First-principles data

crystal & space group & case & functional & remark & substitution energy E_sub [eV] \\
\hline
Ba2PdCuN & P4/mmm & C substituting for N, 1 in 6 & PET-OMAD-S (machine-learned potential) & - & 2.35 \\
B2 PdAl & Pm3̄m, No. 221 & substitutional sodium impurity at the palladium site, 1 in 16 & r2SCAN & - & 2.80 \\
NbVO5 & Pnma & Hf substituting for Nb, 1 in 4 & SCAN+rVV10 & doubtful: it includes the strain energy of another functional's geometry & 0.06 \\
HgMgSeTe & R3m, No. 160 & substitutional indium impurity at the mercury site, 1 in 7 & r2SCAN & doubtful & -0.48 \\
In6NPAs4 & Pm & Te substituting for As (site 2 of 4), 1 in 8 & LDA & doubtful: it includes the strain energy of another functional's geometry & 0.12 \\
ZrNbSe₂Te₂ & P2/m, No. 10 & substitutional bismuth impurity at the tellurium site, 1 in 8 & r2SCAN+D3(BJ) & - & 1.39 \\
chalcostibite CuSbS₂ & - & substitutional germanium impurity at the sulfur site (3-fold site), 1 in 16 & PBEsol & doubtful & 1.88 \\
SbSeO & - & substitutional lead impurity at the antimony site in a sheet, 1 in 10 & HSE06 & - & 0.23 \\